crystal & case & functional & remark & Bader atomic charge q(O) in the electronic ground state [e] & net Bader charge of the core-ionized oxygen atom, core-hole charge included [e] & Bader electrons gained by the adsorbate upon core-hole creation (overestimates the charge transfer) \\
\hline
am-SiO$_2$ with a surface OH concentration of 4.1 per nm² & O atom (in C3H9HfNO; bonded to H and Hf) of the adsorbed product of the step (O)2Hf(NEtMe)2* + H2O → (O)2Hf(NEtMe)(OH)* + HNEtMe (earlier: Hf(NEtMe)4 binds at O-H and loses NEtMe as HNEtMe, then the grafted group loses NEtMe as HNEtMe to another O-H), coverage 0.69 per nm² & r²SCAN on r²SCAN+rVV10 geometries & one small patch, and a learned potential made the glass; the surface is metastable, as it has a lower form; the product may have lower forms & -1.31 & -0.76 & 0.16 \\